Simulation summary

Ge2SbAsTe5 (space group P3m1), biaxially strained by -1.5% in the (0001) plane by rev-vdW-DF2 → lattice parameter a 4.149 Å, cell length c 17.16 Å, ρ 6.359 g/cm3, mean distance to the closest neighbouring atom 2.940 Å, minimum first-shell coordination distance d_min of As 2.851 Å, longest As bond length in the first coordination shell 3.032 Å
ordered Cd0.5Zn0.5Se0.75Te0.25 (space group Pmm2), +3.6% [001]/[010] shear strain by PET-MAD-S 1.6 (machine-learned potential) → minimum optical phonon frequency ω_min at the Γ point (imaginary modes negative) 41.66 1/cm
SnHf2Sr3O9 (space group P-3m1), biaxially strained by +1.6% in the (0001) plane by GLLB-SC → calculated VBM–CBM gap 7.20 eV
TaBiBa2O6 (space group R-3), biaxially strained by +0.8% in the (10-10) plane by DFT-PBEsol → cell length c 14.77 Å, minimum first-shell coordination distance d_min of O 1.996 Å, longest O bond length in the first coordination shell 2.001 Å
Mg3Si2GeN6 (space group P31m) by MACE-MPA-0 (machine-learned potential) (remark: without LO-TO splitting) → ω_max(Γ) 974 1/cm
Pd3Pb2As (space group R-3m) by PET-MAD-S 1.6 (machine-learned potential) → G_VRH 14.64 GPa, E_VRH 41.91 GPa, C11 128.0 GPa, C12 83.28 GPa, C13 82.35 GPa, C33 181.2 GPa
α-AgF2 (space group Pbca) by r2SCAN+D4 (remark: doubtful: it includes the strain energy of another functional's geometry) → heat of formation -1.32 eV/atom [experiment: formation enthalpy = -354 kJ/mol (298.15 K)]
PbCl2 (space group P3m1) by r2SCAN+rVV10 → C33 15.36 GPa, C44 9.65 GPa, ν_VRH 0.324 [experiment: PbCl2 (orthorhombic, Pnma): Poisson's ratio = 0.342 (298 K, Hill average of single-crystal constants, Brillouin scattering elastic constants)]